rearranged form of bare monoclinic HfO2(001), then modified (added HCl: 5.7 per nm²), recoil ejection of HfCl from the surface, kick along the outward normal to the group HfCl as a whole, which has 5 Hf-O and 1 Hf-Cl bonds to the surface and whose Hf lies 2.21 Å below the highest atom, 1.06 nm² cell at 0 K, one trajectory after a recoil of 15.44 eV, the departing fragment being the kicked atoms with any ligands that hung on them, less any that have broken away by r2SCAN molecular dynamics (remark: may be off, as the trajectory didn't conserve energy well) → peak restoring force F_max on the ejecting fragment 5.93 eV/Å, rise of the departing fragment at the greatest force 0.59 Å